Simulation summary

VSe (vanadium(II) selenide) (#194) by DFT-r2SCAN (remark: not the ground state) => electronic DOS in a window of about ±0.2 eV centered on the Fermi energy 0.089 states/eV per atom, electron spin polarization in an energy window around EF 36.02 %, maximum atom-resolved spin moment 2.716 μ_B
AlCuNiZr (#186) by HISS => electronic DOS in a window of about ±0.2 eV centered on the Fermi energy 0.435 states/eV per atom
CuGaZr6 (#200) by TM => electronic DOS in a window of about ±0.2 eV centered on the Fermi energy 0.898 states/eV per atom
AgLu2Sn (#225), constrained to the Y2AgSn lattice by DFT-PBEsol => electronic DOS in a window of about ±0.2 eV centered on the Fermi energy 0.983 states/eV per atom, mean carrier speed at the Fermi energy 3.372 10⁵ m/s, direction-averaged Drude plasma frequency 3.968 eV, orientation-averaged ρλ product 13.14 10⁻¹⁶ Ω m²
AsNbP2Ta2 (#38) by DFT-HSE06 => electronic DOS in a window of about ±0.2 eV centered on the Fermi energy 0.132 states/eV per atom, GH 132.2 GPa, Hill Young's modulus EH 326.5 GPa, polycrystalline Poisson's ratio ν (Hill average) 0.235, longitudinal sound speed in the polycrystalline material 6.138 km/s, S-wave velocity of the polycrystalline material 3.614 km/s
AgCu2SbTe4 (I-42m) by r²SCAN+SOC => electronic DOS in a window of about ±0.2 eV centered on the Fermi energy 0.160 states/eV per atom
NbMoSe3Te (P3m1), -2% biaxial strain in the (0001) plane by HISS+SOC => electronic DOS in a window of about ±0.2 eV centered on the Fermi energy 0.356 states/eV per atom
AuPtRhTi (#47), constrained to the ZrRhPtAu lattice by MS-B86bl (remark: doubtful: the average over energy may be far from the value at the Fermi level itself, and can even change the other way) => electronic DOS in a window of about ±0.2 eV centered on the Fermi energy 0.303 states/eV per atom
As3In4N (#38) by HSE12+SOC => electronic DOS in a window of about ±0.2 eV centered on the Fermi energy 0.056 states/eV per atom
CuMn4Pd3 (#123) by DFT-PBEsol (remark: not the ground state; doubtful) => electronic DOS in a window of about ±0.2 eV centered on the Fermi energy 0.537 states/eV per atom, electron spin polarization in an energy window around EF -46.98 %
NbO (Pm-3m), +1% uniaxial strain along [111], other dimensions held by WC => electronic DOS in a window of about ±0.2 eV centered on the Fermi energy 0.382 states/eV per atom, strain-induced change in total energy 1.471 meV atom⁻¹, uniaxial stress (+ tensile, − compressive) 4.058 GPa
CaCdSr (#129) by AM05 => electronic DOS in a window of about ±0.2 eV centered on the Fermi energy 1.079 states/eV per atom
CuAg4Sn (C2/m) by DFT-r2SCAN => electronic DOS in a window of about ±0.2 eV centered on the Fermi energy 0.259 states/eV per atom
Ba3GaO (Pm-3m), on the lattice of Ca3GaO by optB88-vdW => electronic DOS in a window of about ±0.2 eV centered on the Fermi energy 0.758 states/eV per atom
Cu5In (#189) by HISS => electronic DOS in a window of about ±0.2 eV centered on the Fermi energy 0.221 states/eV per atom
Cd3O4Sr (#221) by DFT (LDA) => electronic DOS in a window of about ±0.2 eV centered on the Fermi energy 0.140 states/eV per atom
Ti3VC2N2 (Cmmm) by DFT-r2SCAN => electronic DOS in a window of about ±0.2 eV centered on the Fermi energy 0.442 states/eV per atom
2H-niobium(IV) sulfide (#194) by GFN1-xTB (tight binding) (remark: doubtful: it relaxed to a cell whose proportions differ from the given one's by over 8%) => electronic DOS in a window of about ±0.2 eV centered on the Fermi energy 1.387 states/eV per atom
C2NbW2 (#166) by r²SCAN+SOC => electronic DOS in a window of about ±0.2 eV centered on the Fermi energy 0.394 states/eV per atom
AgTi3 (#223) by DFT-HSE06 => electronic DOS in a window of about ±0.2 eV centered on the Fermi energy 0.719 states/eV per atom
Ir5Ta (#12), constrained to the TaPt5 lattice by optB86b-vdW => electronic DOS in a window of about ±0.2 eV centered on the Fermi energy 0.954 states/eV per atom
ordered Sn0.5Ge0.5 (#187), -0.75% [0001] uniaxial strain by DFT (LDA) => electronic DOS in a window of about ±0.2 eV centered on the Fermi energy 0.035 states/eV per atom, strain-induced change in total energy 0.607 meV atom⁻¹, uniaxial stress (+ tensile, − compressive) -0.952 GPa
MnPbPd2 (#225), constrained to the MnPd2Sn lattice by optB86b-vdW => electronic DOS in a window of about ±0.2 eV centered on the Fermi energy 0.492 states/eV per atom, mean carrier speed at the Fermi energy 6.012 10⁵ m/s, electron spin polarization in an energy window around EF -18.11 %, maximum atom-resolved spin moment 3.820 μ_B
BaCuSi (#194) by AM05 => electronic DOS in a window of about ±0.2 eV centered on the Fermi energy 0.691 states/eV per atom